Computed values

Q: What does HSE06 on r2SCAN geometries give for substitutionally Ga-doped Zn₂SnO₄ (P₄₁₂₂) (12.5% of Zn sites, 3.1×10²¹ cm⁻³) (dopants: neutral and periodic, site neighbors: 6 O, lattice: undoped r2SCAN, site symmetry: 2, SOC: off) (remark: not checked against measurements)?
A: The computed band gap of the pristine host is 3.228 eV.